Simulation summary

| crystal | system | functional | remark | result |
|---|---|---|---|---|
| pristine (001) facet of C54-type TiSi2 | surface Si atom (bonded to Si and 4 Ti, and to B of the adsorbate; 0.2 Å below the adsorbate-free surface's top heavy atom) beside intact adsorbed BMe3, areal coverage of 0.64 per square nanometer | r2SCAN on r2SCAN+rVV10 geometries | the thin slab distorts; the surface is metastable, as it has a lower form; a bond of the surface opens | initial-state Bader charge of Si (no core hole) -0.52 e; Bader charge on Si in the core-hole state, including the charge of the hole -1.20 e |
| hydroxylated α-cristobalite SiO2(101) (single silanols, 4.9 OH/nm²) | Si atom (in a molecule with no bond to the surface; bonded to 2 H and 2 N) of intact adsorbed SiH2(NMe2)2, areal coverage of 0.61 per square nanometer | r2SCAN on r2SCAN+rVV10 geometries | - | initial-state Bader charge of Si (no core hole) 2.84 e; Bader charge on Si in the core-hole state, including the charge of the hole 2.40 e; extra electrons in the adsorbate's Bader volumes with the core hole relative to the ground state (overestimate of charge transfer) 0.08 |